SG4 gives the (010) facet of Ba₂IrO₃ (Immm, no. 71) (8.0 Å thick) (remark: doubtful: it includes the strain energy of another functional's geometry) a surface energy of 0.92 J/m².

LDA gives the (010) facet of BiMnSe₃ (P2₁/m, no. 11) (12.7 Å thick) (remark: doubtful: it includes the strain energy of another functional's geometry) a surface energy of 0.45 J/m².